Simulation summary

- TlSnBr3 in R3c: r²SCAN+rVV10 shifted to the HSE06 gap threshold energy for direct absorption of 1 per micrometer 3.58 eV, calculated absorption edge offset above E<sub>g</sub> 0.21 eV, threshold energy for direct absorption of 10 per micrometer 3.67 eV, direct absorption coefficient at 589 nm 0.00 per μm, photovoltaic efficiency limit of a 0.5 μm film from direct optical transitions 0.9 %
- NASICON-type AgZr<sub>2</sub>(PO<sub>4</sub>)<sub>3</sub>: r²SCAN shifted to the HSE06 gap threshold energy for direct absorption of 1 per micrometer 5.95 eV, calculated absorption edge offset above E<sub>g</sub> 0.13 eV, threshold energy for direct absorption of 10 per micrometer 6.67 eV, direct absorption coefficient at 589 nm 0.00 per μm, photovoltaic efficiency limit of a 0.5 μm film from direct optical transitions 0.0 %
- K2Mo2O3(O2)4·4H2O in P-1: r²SCAN shifted to the HSE06 gap threshold energy for direct absorption of 1 per micrometer 4.06 eV, calculated absorption edge offset above E<sub>g</sub> 0.00 eV, threshold energy for direct absorption of 10 per micrometer 4.10 eV, direct absorption coefficient at 589 nm 0.00 per μm, photovoltaic efficiency limit of a 0.5 μm film from direct optical transitions 0.0 %
- C<sub>9</sub>H<sub>12</sub>N<sub>2</sub>O<sub>6</sub> in P1: r²SCAN+rVV10 shifted to the HSE06 gap threshold energy for direct absorption of 1 per micrometer 4.34 eV, calculated absorption edge offset above E<sub>g</sub> 0.01 eV, threshold energy for direct absorption of 10 per micrometer 4.48 eV, direct absorption coefficient at 589 nm 0.00 per μm, photovoltaic efficiency limit of a 0.5 μm film from direct optical transitions 0.0 %
- Ga2Ti2O7 in P21/c: r²SCAN shifted to the HSE06 gap threshold energy for direct absorption of 1 per micrometer 5.29 eV, calculated absorption edge offset above E<sub>g</sub> 0.26 eV, threshold energy for direct absorption of 10 per micrometer 5.62 eV, direct absorption coefficient at 589 nm 0.00 per μm, photovoltaic efficiency limit of a 0.5 μm film from direct optical transitions 0.0 %
- Cs<sub>2</sub>LiGaF<sub>6</sub> in P-3m1: r²SCAN shifted to the HSE06 gap threshold energy for direct absorption of 1 per micrometer 9.03 eV, calculated absorption edge offset above E<sub>g</sub> 0.22 eV, threshold energy for direct absorption of 10 per micrometer 9.58 eV, direct absorption coefficient at 589 nm 0.00 per μm, photovoltaic efficiency limit of a 0.5 μm film from direct optical transitions 0.0 %
- NaLi<sub>2</sub>I<sub>2</sub>Br in Cmc2<sub>1</sub>: r²SCAN shifted to the HSE06 gap+SOC threshold energy for direct absorption of 1 per micrometer 4.93 eV, calculated absorption edge offset above E<sub>g</sub> 0.06 eV, threshold energy for direct absorption of 10 per micrometer 6.03 eV, direct absorption coefficient at 589 nm 0.00 per μm, photovoltaic efficiency limit of a 0.5 μm film from direct optical transitions 0.0 %
- ZnCoSi<sub>2</sub>O<sub>6</sub> in C2/c: r²SCAN+U shifted to the HSE06 gap threshold energy for direct absorption of 1 per micrometer 4.79 eV, calculated absorption edge offset above E<sub>g</sub> 0.20 eV, threshold energy for direct absorption of 10 per micrometer 6.45 eV, direct absorption coefficient at 589 nm 0.00 per μm, photovoltaic efficiency limit of a 0.5 μm film from direct optical transitions 0.0 %
- Ba3GdLuS6 in R-3c: r²SCAN+rVV10 shifted to the HSE06 gap threshold energy for direct absorption of 1 per micrometer 3.09 eV, calculated absorption edge offset above E<sub>g</sub> 0.07 eV, threshold energy for direct absorption of 10 per micrometer 3.44 eV, direct absorption coefficient at 589 nm 0.00 per μm, photovoltaic efficiency limit of a 0.5 μm film from direct optical transitions 3.5 %
- AlVO<sub>4</sub> in C222<sub>1</sub>: r²SCAN shifted to the HSE06 gap threshold energy for direct absorption of 1 per micrometer 5.11 eV, calculated absorption edge offset above E<sub>g</sub> 0.16 eV, threshold energy for direct absorption of 10 per micrometer 5.16 eV, direct absorption coefficient at 589 nm 0.00 per μm, photovoltaic efficiency limit of a 0.5 μm film from direct optical transitions 0.0 %
- CsKPbCl<sub>6</sub> in P312: r²SCAN+rVV10 shifted to the HSE06 gap threshold energy for direct absorption of 1 per micrometer 3.21 eV, calculated absorption edge offset above E<sub>g</sub> 0.17 eV, threshold energy for direct absorption of 10 per micrometer 3.47 eV, direct absorption coefficient at 589 nm 0.00 per μm, photovoltaic efficiency limit of a 0.5 μm film from direct optical transitions 2.7 %
- La<sub>2</sub>WO<sub>6</sub> in C2/c: r²SCAN shifted to the HSE06 gap threshold energy for direct absorption of 1 per micrometer 4.75 eV, calculated absorption edge offset above E<sub>g</sub> 0.34 eV, threshold energy for direct absorption of 10 per micrometer 5.22 eV, direct absorption coefficient at 589 nm 0.00 per μm, photovoltaic efficiency limit of a 0.5 μm film from direct optical transitions 0.0 %
- CsHgScCl6 in P312: r²SCAN+rVV10 shifted to the HSE06 gap threshold energy for direct absorption of 1 per micrometer 4.13 eV, calculated absorption edge offset above E<sub>g</sub> 0.06 eV, threshold energy for direct absorption of 10 per micrometer 4.87 eV, direct absorption coefficient at 589 nm 0.00 per μm, photovoltaic efficiency limit of a 0.5 μm film from direct optical transitions 0.0 %
- C<sub>7</sub>H<sub>8</sub>O<sub>2</sub>S in P-1: r²SCAN+rVV10 shifted to the HSE06 gap threshold energy for direct absorption of 1 per micrometer 3.60 eV, calculated absorption edge offset above E<sub>g</sub> 0.05 eV, threshold energy for direct absorption of 10 per micrometer 3.85 eV, direct absorption coefficient at 589 nm 0.00 per μm, photovoltaic efficiency limit of a 0.5 μm film from direct optical transitions 0.8 %
- FeVO<sub>4</sub>-II: r²SCAN+U shifted to the HSE06 gap threshold energy for direct absorption of 1 per micrometer 3.57 eV, calculated absorption edge offset above E<sub>g</sub> 0.21 eV, threshold energy for direct absorption of 10 per micrometer 3.73 eV, direct absorption coefficient at 589 nm 0.00 per μm, photovoltaic efficiency limit of a 0.5 μm film from direct optical transitions 1.0 %
- Cs<sub>3</sub>Cd(NO<sub>3</sub>)I<sub>4</sub> in Pnma: r²SCAN+rVV10 shifted to the HSE06 gap threshold energy for direct absorption of 1 per micrometer 4.26 eV, calculated absorption edge offset above E<sub>g</sub> 0.02 eV, threshold energy for direct absorption of 10 per micrometer 4.69 eV, direct absorption coefficient at 589 nm 0.00 per μm, photovoltaic efficiency limit of a 0.5 μm film from direct optical transitions 0.0 %